First-principles data

Calculations on K$_{2}$Te in No. 225 with r²SCAN, corrected for spin-orbit coupling yield an energy of formation of -1.2 eV/atom.
With rVV10, we obtain for SnF$_{4}$ in No. 139 an energy of formation of -2.5 eV/atom. In the lab, SnF4 (I4/mmm) shows a formation enthalpy of -1188 kJ/mol (298.15 K).